NbMo (I41/amd), (110) surface, 6.7 Å film by DFT (LDA) -> calculated bandgap 0.0 eV